DFT results

ordered Na₁.₅Li₀.₅Te (P4̄m2)
functional: r2SCAN + SOC
hole-band spin splitting: 0.00 meV
spin splitting of the conduction band: 0.00 meV

NbO(N₂H₆)F₅·H₂O (Pnma)
functional: r2SCAN + SOC
hole-band spin splitting: 0.00 meV
valence-band spin-splitting coefficient α: 0.00 eV Å
spin splitting of the conduction band: 0.00 meV
linear spin-splitting coefficient of the conduction band: 0.00 eV Å

BaGe2 (Pnma)
functional: r2SCAN + SOC
hole-band spin splitting: 0.00 meV
valence-band spin-splitting coefficient α: 0.00 eV Å
spin splitting of the conduction band: 0.00 meV
linear spin-splitting coefficient of the conduction band: 0.00 eV Å

diantimony trioxide (Sb₂O₃) (C2/m)
functional: r2SCAN + SOC
hole-band spin splitting: 0.00 meV
valence-band spin-splitting coefficient α: 0.00 eV Å
spin splitting of the conduction band: 0.00 meV
linear spin-splitting coefficient of the conduction band: 0.00 eV Å

MgSbO₂Br (P2₁/m)
functional: r2SCAN + SOC
hole-band spin splitting: 0.00 meV
valence-band spin-splitting coefficient α: 0.00 eV Å
spin splitting of the conduction band: 0.00 meV
linear spin-splitting coefficient of the conduction band: 0.00 eV Å

Ta₃TeI₄Cl₃ (P3m1)
functional: r2SCAN + SOC
hole-band spin splitting: 45 meV
spin splitting of the conduction band: 5 meV
linear spin-splitting coefficient of the conduction band: 0.13 eV Å

Na₃CdSbSe₄ (P2₁/c)
functional: r2SCAN + SOC
hole-band spin splitting: 0.00 meV
valence-band spin-splitting coefficient α: 0.00 eV Å
spin splitting of the conduction band: 0.00 meV
linear spin-splitting coefficient of the conduction band: 0.00 eV Å

hedyphane (Ca₂Pb₃(AsO₄)₃Cl)
functional: r2SCAN + SOC
hole-band spin splitting: 0.00 meV
valence-band spin-splitting coefficient α: 0.00 eV Å
spin splitting of the conduction band: 0.00 meV
linear spin-splitting coefficient of the conduction band: 0.00 eV Å

C₁₁H₁₀N₂O₂ (Cc)
functional: r2SCAN + SOC
hole-band spin splitting: 0.00 meV
spin splitting of the conduction band: 0.00 meV

Cs2RbHfOF5 (I4mm)
functional: r2SCAN + SOC
hole-band spin splitting: 0.00 meV
spin splitting of the conduction band: 0.00 meV

TlCd₂F₅ (Cmcm)
functional: r2SCAN + SOC
hole-band spin splitting: 0.00 meV
valence-band spin-splitting coefficient α: 0.00 eV Å
spin splitting of the conduction band: 0.00 meV
linear spin-splitting coefficient of the conduction band: 0.00 eV Å

CdIn4P4S (R3m)
functional: r2SCAN + SOC
hole-band spin splitting: 0.00 meV
spin splitting of the conduction band: 0.00 meV

TlLaCr₂O₈ (P4/nnc)
functional: r2SCAN + SOC
hole-band spin splitting: 0.00 meV
valence-band spin-splitting coefficient α: 0.00 eV Å
spin splitting of the conduction band: 0.00 meV
linear spin-splitting coefficient of the conduction band: 0.00 eV Å

ordered Sr₀.₈Ca₀.₂H₂ (R3̄m)
functional: r2SCAN + SOC
hole-band spin splitting: 0.00 meV
valence-band spin-splitting coefficient α: 0.00 eV Å
spin splitting of the conduction band: 0.00 meV
linear spin-splitting coefficient of the conduction band: 0.00 eV Å

Ba2InNbO6 (P4/mmm)
functional: r2SCAN + SOC
hole-band spin splitting: 0.00 meV
valence-band spin-splitting coefficient α: 0.00 eV Å
spin splitting of the conduction band: 0.00 meV
linear spin-splitting coefficient of the conduction band: 0.00 eV Å

C₁₅H₁₂S₄ (P2₁2₁2)
functional: r2SCAN + SOC
hole-band spin splitting: 0.00 meV
spin splitting of the conduction band: 0.00 meV

LiSn₂BrCl₄ (C2/m)
functional: r2SCAN + SOC
hole-band spin splitting: 0.00 meV
valence-band spin-splitting coefficient α: 0.00 eV Å
spin splitting of the conduction band: 0.00 meV
linear spin-splitting coefficient of the conduction band: 0.00 eV Å

HfH₂S (R3m)
functional: r2SCAN + SOC
hole-band spin splitting: 12 meV
valence-band spin-splitting coefficient α: 0.38 eV Å
spin splitting of the conduction band: 85 meV
linear spin-splitting coefficient of the conduction band: 0.25 eV Å

RbMgAlF6 (Imma)
functional: r2SCAN + SOC
hole-band spin splitting: 0.00 meV
valence-band spin-splitting coefficient α: 0.00 eV Å
spin splitting of the conduction band: 0.00 meV
linear spin-splitting coefficient of the conduction band: 0.00 eV Å

K₃CuGe₄ (Pmmn)
functional: r2SCAN + SOC
hole-band spin splitting: 0.00 meV
valence-band spin-splitting coefficient α: 0.00 eV Å
spin splitting of the conduction band: 0.00 meV
linear spin-splitting coefficient of the conduction band: 0.00 eV Å

C₁₆H₁₃BrN₂O₃ (Cc)
functional: r2SCAN + SOC
hole-band spin splitting: 3 meV
spin splitting of the conduction band: 0.00 meV

C₆H₁₂Cl₆N₈O₂P₆ (P1̄)
functional: r2SCAN + SOC
hole-band spin splitting: 0.00 meV
valence-band spin-splitting coefficient α: 0.00 eV Å
spin splitting of the conduction band: 0.00 meV
linear spin-splitting coefficient of the conduction band: 0.00 eV Å

Na2YAcSe4 (P2/m)
functional: r2SCAN + SOC
hole-band spin splitting: 0.00 meV
valence-band spin-splitting coefficient α: 0.00 eV Å
spin splitting of the conduction band: 0.00 meV
linear spin-splitting coefficient of the conduction band: 0.00 eV Å

Bi₂MgHfO₆ (P2₁/c)
functional: r2SCAN + SOC
hole-band spin splitting: 0.00 meV
valence-band spin-splitting coefficient α: 0.00 eV Å
spin splitting of the conduction band: 0.00 meV
linear spin-splitting coefficient of the conduction band: 0.00 eV Å